First-principles data

an isolated Mn adatom on monolayer MoS₂ under 3% biaxial tensile strain was studied in r²SCAN+rVV10 (remark: may depend on the cell and k-mesh; functionals disagree on its spin), where its distance to the closest S atom at the transition state for the easiest surface hop equals 2.48 Å, its saddle-point height over the outermost atom of the clean surface, lowest-energy hopping path equals 1.80 Å, its Bader partial charge at the lowest-barrier hop's transition state equals 0.81 e and its magnitude of the Hirshfeld atomic spin population N↑ − N↓ of the adatom at the easiest hop's saddle point equals 5.48 Bohr magnetons.
Within r²SCAN+rVV10, an individual rhenium adatom on the surface of monolayer 1T-ZrS₂ is found to have a distance to the closest S atom at the transition state for the easiest surface hop of 2.30 Å, a saddle-point height over the outermost atom of the clean surface, lowest-energy hopping path of 0.07 Å, a Bader partial charge at the lowest-barrier hop's transition state of 0.34 e and a magnitude of the Hirshfeld atomic spin population N↑ − N↓ of the adatom at the easiest hop's saddle point of 0.71 Bohr magnetons.